Calculated properties

LaMo2Si2C [P4/mmm], Ge substituting for Si, 1 in 8
functional: DFT-r2SCAN
average DOS within approximately ±0.4 eV of the Fermi level: 0.471 states/eV per atom

W2CoPt [I4/mmm], neutral Co vacancy, 36-atom cell
functional: DFT-PBEsol
average DOS within approximately ±0.4 eV of the Fermi level: 0.723 states/eV per atom

ZnGa3Al12 [P4/mmm], In substituting for Al (site 3 of 5), 1 in 24
functional: DFT-HSE06
average DOS within approximately ±0.4 eV of the Fermi level: 0.323 states/eV per atom

Hf$_{2}$Sb [#69]
functional: DFT-r2SCAN
average DOS within approximately ±0.4 eV of the Fermi level: 0.593 states/eV per atom

TiRuNiAl [F-43m], Cu substituting for Ni, 1 in 8
functional: DFT-HSE06
average DOS within approximately ±0.4 eV of the Fermi level: 0.478 states/eV per atom

PtCuAl$_{2}$ [#225]
functional: optB88-vdW
average DOS within approximately ±0.4 eV of the Fermi level: 0.218 states/eV per atom

Mn$_{2}$FeCoAl$_{2}$ [#99]
functional: PBEsol+SOC
average DOS within approximately ±0.4 eV of the Fermi level: 0.762 states/eV per atom
largest atomic spin magnetic moment: 2.095 Bohr magnetons
largest orbital moment magnitude on any atom: 0.046 Bohr magnetons

Ba$_{2}$Mg$_{17}$ [#166], neutral missing Mg atom (VMg) (10-fold site), supercell of 38 atoms
functional: DFT-PBEsol
average DOS within approximately ±0.4 eV of the Fermi level: 0.542 states/eV per atom

Hf$_{2}$TiSe$_{3}$Te$_{3}$ [#156], Bi on the Te site (BiTe) (site 1 of 3), site fraction 1/12
functional: HSE06+D3(BJ)
average DOS within approximately ±0.4 eV of the Fermi level: 0.189 states/eV per atom

Au$_{4}$Ag$_{3}$Bi [#51], Cd on the Au site (CdAu) (site 1 of 2), site fraction 1/16
functional: DFT-HSE06
average DOS within approximately ±0.4 eV of the Fermi level: 0.239 states/eV per atom

CoNi$_{3}$Cu$_{2}$Al$_{6}$ [#38], Pb on the Al site (PbAl) (next to 6 Al, 2 Cu and 6 Ni), site fraction 1/12
functional: r²SCAN+rVV10+SOC
average DOS within approximately ±0.4 eV of the Fermi level: 0.357 states/eV per atom

ordered Ge$_{2.5}$Si$_{2.5}$C [#1], As on the Si site (AsSi) (site 5 of 5), site fraction 1/10
functional: DFT-r2SCAN
average DOS within approximately ±0.4 eV of the Fermi level: 0.171 states/eV per atom